Task: estimate the PET-MAD-S 1.6+D3(BJ) (machine-learned potential) result for K3RbGe2I8 in Amm2, No. 38.
Answer: highest zone-centre vibration of the computed cell 155.0 cm⁻¹

Task: estimate the SevenNet-0 (machine-learned potential) result for PdPtNiTe6 in P312, No. 149.
Answer: highest zone-centre vibration of the computed cell 169.7 cm⁻¹ and energy of mixing from Pd2NiTe6 and Pt2NiTe6 in the P-31m structure 4.304 meV/atom

Q: What does PET-OMat-S (machine-learned potential) give for Sr3Cu2AgZn3 in P-62c?
A: The highest zone-centre vibration of the computed cell is 157.7 cm⁻¹.

Q: What does SG4 give for Ba2Sr2SO3 in I4/mmm, No. 139?
A: The highest zone-centre vibration of the computed cell is 341.2 cm⁻¹.